DFT results

* B3 OZn, (110)-oriented surface, 6.4 Å film: DFT (PBEsol) conduction band minimum below the vacuum level 4.69 eV [experimental value: OZn (P63mc): electron affinity = 4.2 eV]
* HfSe4V in C2/m, two-dimensional (2D) nanosheet, 1 layer: PBE+D3(BJ) DOS near E_F (about ±0.2 eV) 0.437 states/eV per atom, near-E_F spin polarization 78.10 %, largest local spin magnetic moment μ_spin 1.230 μ_B
* AlInN2 in Cm: DFT (PBE) average volume per atom 13.1 A^3/atom
* CsCl-type LiMg, (110)-oriented surface, 14.5 Å film: DFT (PBEsol) DOS near E_F (about ±0.2 eV) 0.507 states/eV per atom
* Ge2Si2TaW in Amm2, (010)-oriented surface, 9.3 Å film: DFT (PBEsol) E_vac − E_F 4.34 eV
* TiSnSe4 in P-3m1, neutral Sn vacancy, 24-atom cell: rev-vdW-DF2 DOS near E_F (about ±0.4 eV) 0.604 states/eV per atom
* C3Hf2Ti in P-3m1, niobium replacing titanium, 1 in 4: DFT (LDA) (remark: doubtful: it includes the strain energy of another functional's geometry) substitution energy 0.06 eV
* Al3InSb4 in P-43m: revTPSS calculated bandgap energy 0.99 eV
* Ga3K2 in I4/mmm, neutral gallium monovacancy (4-fold site), 30-atom cell, K-rich: PET-OMAD-S (machine-learned potential) defect formation energy 0.68 eV
* MoS4Se2W2, two-dimensional (2D) nanosheet: HSE06@PBE calculated widest gap in the density of states around E_F 2.467 eV, calculated gap between the highest occupied and lowest unoccupied levels 2.467 eV
* MoSe8TiW2 in Pmm2: r2SCAN+D3(BJ) DOS near E_F (about ±0.4 eV) 0.244 states/eV per atom, alloy formation enthalpy from the Pmma parent compounds WMoSe4 and WTiSe4 2.497 meV atom⁻¹
* Ga4SSe3 in P3m1, lead replacing gallium (site 3 of 4), 1 in 16: DFT (LDA) (remark: doubtful: the moment doesn't fit the electron count, so bands are partly filled on this k-mesh) total spin moment per cell 0.662 μ_B, largest local spin magnetic moment μ_spin 0.194 μ_B
* BiNa6P in P-6m2, neutral sodium monovacancy (3-fold site), 24-atom cell, from the pure elements: AM05 (remark: doubtful: it includes the strain energy of another functional's geometry) defect formation energy 1.05 eV
* marcasite FeTe2 in Pnnm, (001) surface, 7.8 Å film: DFT (PBE) (remark: doubtful) γ_surf 0.95 J/m2
* orthorhombic MgSiN2 in Pna21, (010) surface, 9.7 Å film: LAK (remark: doubtful: it includes the strain energy of another functional's geometry) γ_surf 2.09 J/m2
* CdMgTe2 in R3m, (11-20)-oriented surface, 6.9 Å film: DFT (PBEsol) calculated lowest direct bandgap 1.899 eV
* δ-NTi, (001)-oriented surface, 19.1 Å film: DFT (PBE) mean NN distance 2.089 Å, film thickness (nucleus to nucleus) 17.12 Å, smallest interatomic separation 1.988 Å
* Cd2Mn3Te5 in R3m: PET-OMat-S (machine-learned potential) (remark: not the ground state) heat of formation -0.24 eV atom⁻¹
* CdLi2P2Zn in P-4m2, tin replacing phosphorus, 12.5% Sn: DFT (PBE) unit-cell edge length a 4.260 Å, unit cell dimension c 6.024 Å, average nearest-neighbor distance at the 8-coordinate dopant site 2.716 Å, atomic volume change ΔΩ/Ω_0 4.170 %
* hcp Hf in P63/mmc, (10-10)-oriented surface, 8.2 Å film: DFT (r2SCAN) (remark: doubtful: it includes the strain energy of another functional's geometry) γ_surf 2.08 J/m2
* Ge2SiSn in P3m1, neutral lithium interstitial, 36-atom cell: DFT (PBEsol) DOS near E_F (about ±0.4 eV) 0.140 states/eV per atom
* Al4As3Sb in R3m: HSE03 calculated widest gap in the density of states around E_F 1.198 eV, calculated gap between the highest occupied and lowest unoccupied levels 1.198 eV
* Ge2Si3 in C2/m: DFT (PBEsol) calculated widest gap in the density of states around E_F 0.429 eV, calculated gap between the highest occupied and lowest unoccupied levels 0.429 eV
* BiSbSe4Sn in R3m: LDA (VWN) (remark: doubtful: the gap is so narrow that the bands may be crossed or inverted) calculated bandgap energy 0.08 eV
* TiSi, (100) film, about 10 Å thick, with V for the outermost Si: DFT (PBE) calculated bandgap energy 0.00 eV
* defect stannite Ga2S4Zn, (101)-oriented surface, 14.0 Å film: MACE-MPA-0 (machine-learned potential) γ_surf 0.45 J/m2
* Ag2Cl6Re in R-3, neutral rhenium monovacancy, 36-atom cell: hybrid DFT (HSE06) calculated widest gap in the density of states around E_F 0.859 eV, calculated gap between the highest occupied and lowest unoccupied levels 0.356 eV, total spin moment per cell 5 μ_B, largest local spin magnetic moment μ_spin 1.356 μ_B
* F4FeMg in Cmmm: DFT (PBEsol) heat of formation -2.70 eV atom⁻¹
* AlN, thin film exposing the (0001) face, about 15 Å thick, with Sc for the outermost Al: DFT (PBEsol) conduction band minimum below the vacuum level 1.10 eV
* Co3Fe2Ru in P4/mmm: DFT (PBEsol) average volume per atom 11.2 A^3/atom
* GaAlAsSb in R3m, (11-20) surface, 8.3 Å film: DFT (r2SCAN) valence band maximum below the vacuum level 5.14 eV
* CrN3Sr3 in P63/m, (0001)-oriented surface, 5.3 Å film: DFT (PBEsol) (remark: doubtful) calculated lowest direct bandgap 0.466 eV